Computed values

According to r2SCAN, Cu3Al (space group P63/mmc) (-2.25% biaxial strain in the (10-10) plane, other dimensions held) has a density of states within about 0.2 eV of the Fermi level of 0.288 states/eV per atom, an energy relative to the unstrained cell of 14.47 meV/atom and a mean in-plane stress, positive in tension of -8.749 GPa. According to PBEsol, Ag2In2S3Te (space group C2, monoclinic) has a bulk modulus of 56 GPa.